Simulation summary

Calculations on a neutral Sn interstitial in SnGeSe3 [P2_1/c] (40-atom host supercell, chemical potentials taken from the elemental phases) with rVV10 yield a defect formation enthalpy ΔHf of 0.73 eV.
Calculations on a neutral Y-on-Al antisite (14-fold site) in LaY4Al5 [P4/mmm] (40-atom host supercell, chemical potentials taken from the elemental phases) with DFT (LDA) (remark: doubtful: it includes the strain energy of another functional's geometry) yield a defect formation enthalpy ΔHf of 1.20 eV.
Calculations on a neutral N-on-C antisite (site 1 of 2) in HfTi7C2N2 [Pmm2] (36-atom host supercell, chemical potentials taken from the elemental phases) with DFT-PBEsol yield a defect formation enthalpy ΔHf of -2.28 eV.
Calculations on a neutral La-on-Nb antisite in LaNb2Al4 [I4/mmm] (28-atom host supercell, chemical potentials taken from the elemental phases) with DFT-r2SCAN yield a defect formation enthalpy ΔHf of 1.13 eV.
Calculations on a neutral vacancy on the vanadium sublattice (site 3 of 5) in V12AuGa3 [Pmmm] (32-atom host supercell, chemical potentials taken from the elemental phases) with PET-OMat-S (machine-learned potential) yield a defect formation enthalpy ΔHf of 2.00 eV.
With DFT (LDA), we obtain for a neutral Te-on-Se antisite (site 3 of 3) in Pb6Se5Te [Pmmm] (24-atom host supercell, chemical potentials taken from the elemental phases) (remark: doubtful: it includes the strain energy of another functional's geometry) a defect formation enthalpy ΔHf of 0.30 eV.
With DFT-PBEsol, we obtain for a neutral vacancy on the C sublattice in Nb2CP MAX phase (32-atom host supercell, chemical potentials taken from the elemental phases) a defect formation enthalpy ΔHf of 1.33 eV.
Calculations on a neutral vacancy on the O sublattice (site 2 of 2) in Zr2O [P-31m] (supercell of 27 atoms, under zirconium-rich conditions) with PET-OMAD-S (machine-learned potential) yield a defect formation enthalpy ΔHf of -0.24 eV.
With WC, we obtain for a neutral O interstitial in Tl2InBiBr6 [R3] (30-atom cell, from the pure elements) (remark: doubtful: it includes the strain energy of another functional's geometry) a defect formation enthalpy ΔHf of -0.95 eV.
Calculations on a neutral vacancy on the Mn sublattice in wurtzite-stannite Cu2MnSiS4 (32-atom host supercell, chemical potentials taken from the elemental phases) with DFT-r2SCAN yield a defect formation enthalpy ΔHf of 2.61 eV.
With DFT-r2SCAN, we obtain for a neutral H interstitial in MgNbPt2 [P4/mmm] (32-atom cell, from the pure elements) a defect formation enthalpy ΔHf of 0.32 eV.
With DFT-PBEsol, we obtain for a neutral vacancy on the Pt sublattice (next to 12 Pt) in CoPt4 [I4/mmm] (supercell of 25 atoms, under cobalt-rich conditions) a defect formation enthalpy ΔHf of 0.98 eV.
Calculations on a neutral Cu interstitial in VSbO5 [C2/c] (28-atom cell, from the pure elements) with DFT (LDA) (remark: doubtful: it includes the strain energy of another functional's geometry) yield a defect formation enthalpy ΔHf of -0.05 eV.
Calculations on neutral interstitial C in MgLa2Au3Ga4 [P-4m2] (30-atom host supercell, chemical potentials taken from the elemental phases) with AM05 (remark: doubtful: it includes the strain energy of another functional's geometry) yield a defect formation enthalpy ΔHf of 1.87 eV.
Calculations on a neutral vacancy on the Na sublattice (11-fold site) in Na4BaAs2 [R-3m] (28-atom host supercell, chemical potentials taken from the elemental phases) with DFT-PBEsol yield a defect formation enthalpy ΔHf of 0.88 eV.
Calculations on a neutral Rh-on-Ag antisite in Mg6RhAg2 [P-3m1] (36-atom host supercell, chemical potentials taken from the elemental phases) with DFT-r2SCAN yield a defect formation enthalpy ΔHf of -0.83 eV.
Calculations on a neutral Sc vacancy (next to 12 Al, 1 Hf and 3 Sc) in Sc3HfAl8 [Cm] (36-atom cell, from the pure elements) with r2SCAN+SOC (remark: doubtful: it includes the strain energy of another functional's geometry) yield a defect formation enthalpy ΔHf of 2.86 eV.
With PET-OMat-S (machine-learned potential), we obtain for a neutral vacancy on the N sublattice (next to 4 Cr and 2 Ti) in CrTi3C2N2 [P4mm] (32-atom host supercell, chemical potentials taken from the elemental phases) a defect formation enthalpy ΔHf of 1.46 eV.
With DFT-PBEsol, we obtain for a neutral Pt-on-La antisite in La3Pt2In3 [P-62m] (24-atom host supercell, chemical potentials taken from the elemental phases) a defect formation enthalpy ΔHf of 2.45 eV.
Calculations on a neutral vacancy on the W sublattice (site 4 of 6) in HfTiW14 [Cmmm] (32-atom host supercell, chemical potentials taken from the elemental phases) with SevenNet-0 (machine-learned potential) yield a defect formation enthalpy ΔHf of 2.85 eV.
With DFT-r2SCAN, we obtain for a neutral vacancy on the As sublattice in CuAu-ordered Ga2AsSb [P-4m2] (32-atom host supercell, chemical potentials taken from the elemental phases) a defect formation enthalpy ΔHf of 3.64 eV.
Calculations on a neutral vacancy on the Ba sublattice in BaTiH4 [R-3m] (42-atom host supercell, chemical potentials taken from the elemental phases) with r2SCAN+SOC (remark: doubtful: the cells may differ in a second way, such as a distortion that only some of them made, so their differences needn't come from the stated change) yield a defect formation enthalpy ΔHf of -3.20 eV.
Calculations on a neutral vacancy on the Se sublattice (site 2 of 2) in Cd4Se3Te [Amm2] (32-atom host supercell, chemical potentials taken from the elemental phases) with r2SCAN+D4 (remark: doubtful: it includes the strain energy of another functional's geometry) yield a defect formation enthalpy ΔHf of 3.01 eV.
With DFT-HSE06, we obtain for neutral interstitial O in ZrMnZn4 [F-43m] (24-atom host supercell, chemical potentials taken from the elemental phases) (remark: doubtful: it includes the strain energy of another functional's geometry) a defect formation enthalpy ΔHf of -2.51 eV.
Calculations on a neutral vacancy on the N sublattice (next to 3 Ti, 2 V and 1 Zr) in ZrTi4VN6 [P1] (36-atom host supercell, chemical potentials taken from the elemental phases) with r2SCAN+D3(BJ)-ATM (remark: doubtful: it includes the strain energy of another functional's geometry) yield a defect formation enthalpy ΔHf of 2.82 eV.
With r2SCAN+rVV10, we obtain for a neutral vacancy on the As sublattice (site 1 of 3) in Ga3B3NAs5 [P2] (24-atom host supercell, chemical potentials taken from the elemental phases) a defect formation enthalpy ΔHf of 0.90 eV.
With PET-OMat-S (machine-learned potential), we obtain for a neutral vacancy on the Sn sublattice in Nb5GaSn2 [C2/c] (32-atom host supercell, chemical potentials taken from the elemental phases) a defect formation enthalpy ΔHf of 3.07 eV.
Calculations on a neutral Bi-on-Pd antisite (site 5 of 5) in Pd14AuBi [P4/mmm] (32-atom host supercell, chemical potentials taken from the elemental phases) with DFT-PBEsol yield a defect formation enthalpy ΔHf of -0.69 eV.
Calculations on a neutral Y vacancy (site 1 of 3) in Y5InAl4 [P4/mmm] (40-atom cell, from the pure elements) with DFT-r2SCAN yield a defect formation enthalpy ΔHf of 1.81 eV.
Calculations on neutral interstitial H in Y3Pt12Ga [P4/mmm] (32-atom host supercell, chemical potentials taken from the elemental phases) with PET-OMAD-S (machine-learned potential) yield a defect formation enthalpy ΔHf of -0.09 eV.
With DFT-r2SCAN, we obtain for a neutral S-on-Mn antisite (site 1 of 2) in MnBi2S4 [C2/m] (28-atom cell, from the pure elements) (remark: not the ground state) a defect formation enthalpy ΔHf of 3.89 eV.
With PET-OMat-S (machine-learned potential), we obtain for a neutral vacancy on the Co sublattice in Ru2CoNi2Al5 [P4mm] (40-atom host supercell, chemical potentials taken from the elemental phases) a defect formation enthalpy ΔHf of 1.38 eV.